According to DFT (LDA), a two-dimensional (2D) nanosheet of indium(I) bromide has an EA of 2.68 eV. According to rSCAN, a two-dimensional (2D) nanosheet of cadmium bromide has an EA of 3.76 eV. At the DFT (LDA) level, a sheet of ScTeCl (+2% uniaxial strain along a shortest lattice vector) shows an EA of 5.08 eV. According to HSE03, a two-dimensional (2D) nanosheet of HfPtS2Se2 has an EA of 4.82 eV. At the DFT-PBEsol level, a two-dimensional (2D) nanosheet of W2MoTe2SSe3 (under an in-plane biaxial strain of -1.5%) (remark: doubtful) shows an EA of 3.54 eV. According to r²SCAN+SOC, a two-dimensional (2D) nanosheet of Zr2S2SeTe (under an in-plane biaxial strain of +1.5%) (remark: doubtful) has an EA of 4.98 eV. At the DFT-PBEsol level, a two-dimensional (2D) nanosheet of chromium germanium telluride shows an EA of 4.68 eV. At the DFT-r2SCAN level, a two-dimensional (2D) nanosheet of W3S4Se2 (remark: doubtful) shows an EA of 3.62 eV. At the PBE0@PBE level, a two-dimensional (2D) nanosheet of Mg2Br3Cl shows an EA of 2.45 eV. At the DFT-PBE level, a two-dimensional (2D) nanosheet of GeBi2Te4 (under an in-plane biaxial strain of +1%) (remark: doubtful) shows an EA of 5.09 eV. At the DFT-PBEsol level, a sheet of CdSb2SnS6 shows an EA of 4.90 eV. According to RPBE, a sheet of ZrTe2O8 has an EA of 5.69 eV. At the DFT-PBE level, a sheet of Ga6TeSe3S2 (remark: doubtful) shows an EA of 4.16 eV. According to DFT-PBEsol, a two-dimensional (2D) nanosheet of bismuth telluride has an EA of 4.47 eV. At the DFT-PBE level, a two-dimensional (2D) nanosheet of BiGaSeTe2 shows an EA of 4.37 eV. At the DFT-PBE level, a two-dimensional (2D) nanosheet of platinum disulfide (under an in-plane biaxial strain of +1.2%) shows an EA of 4.63 eV. According to DFT-PBE, a two-dimensional (2D) nanosheet of molybdenum ditelluride has an EA of 3.78 eV. According to HSE06+D3(BJ), a two-dimensional (2D) nanosheet of antimony telluride has an EA of 4.07 eV. At the PBE+D4 level, a two-dimensional (2D) nanosheet of TlGaSSe (remark: doubtful) shows an EA of 5.29 eV. At the DFT-PBEsol level, a two-dimensional (2D) nanosheet of GeTaVS6 shows an EA of 5.34 eV. At the BLYP level, a two-dimensional (2D) nanosheet of In2SeS (under an in-plane biaxial strain of -1.2%) (remark: doubtful) shows an EA of 4.80 eV. At the DFT-r2SCAN level, a two-dimensional (2D) nanosheet of gallium telluride shows an EA of 3.41 eV. At the DFT-PBE level, a two-dimensional (2D) nanosheet of gallium(II) sulfide (remark: doubtful) shows an EA of 3.94 eV. According to PBE+D2, a two-dimensional (2D) nanosheet of indium monosulfide (uniaxial strain εyy = +0.8%, y in-plane and ⊥ shortest lattice vector) has an EA of 4.69 eV.